[PBEsol] monoclinic Ba4ZnAg2Al (Cm): density of states within about 0.4 eV of the Fermi level = 0.918 states/eV per atom, energy relative to the Pmm2 order with 50% unlike pairs = 1.626 meV/atom
[r²SCAN] cubic P (Pa-3), at 3 gigapascals (remark: doubtful): density of states within about 0.4 eV of the Fermi level = 0.319 states/eV per atom